Simulation summary

BaMgO2 (barium magnesium oxide) [Pnma, #62] by rigid-ion Morse (force field) -> Debye temperature from elastic wave velocities 355.8 K